Calculated properties

[DFT (r2SCAN)] MgAg5Zn2Ga (#36): field gradient Vzz (Mg) = 0.18 ×10²¹ V/m², field gradient's asymmetry (Mg) = 0.60, quadrupole coupling size (Mg) = 0.850 MHz, highest NQR line (Mg) = 0.240 MHz, field gradient Vzz (Ga) = 4.76 ×10²¹ V/m², field gradient's asymmetry (Ga) = 0.95
[DFT (r2SCAN)] TiNbZnIn (#47): field gradient Vzz (Ti) = 3.53 ×10²¹ V/m², field gradient's asymmetry (Ti) = 0.13, quadrupole coupling size (Ti) = 21.1 MHz, highest NQR line (Ti) = 4.51 MHz, field gradient Vzz (Nb) = 3.75 ×10²¹ V/m², field gradient's asymmetry (Nb) = 0.55
[DFT (r2SCAN)] MoPt2Ge3 (#26): field gradient Vzz (Mo) = -3.75 ×10²¹ V/m², field gradient's asymmetry (Mo) = 0.76, quadrupole coupling size (Mo) = 1.99 MHz, highest NQR line (Mo) = 0.548 MHz
[DFT (r2SCAN)] Ca2Ni4GeSi3 (#115): field gradient Vzz (Ca) = 1.07 ×10²¹ V/m², field gradient's asymmetry (Ca) = 0.20, quadrupole coupling size (Ca) = 1.06 MHz, highest NQR line (Ca) = 0.226 MHz, field gradient Vzz (Ge) = -9.57 ×10²¹ V/m², field gradient's asymmetry (Ge) = 0.00